Computed values

Q: What does r2SCAN give for orthorhombic RhVTa2 [Ama2, orthorhombic]?
A: The intensity reflection coefficient at 450 nm is 64 %, the intensity reflection coefficient at 550 nm is 69 %, the intensity reflection coefficient at 633 nm is 67 % and the intensity reflection coefficient at 650 nm is 66 %.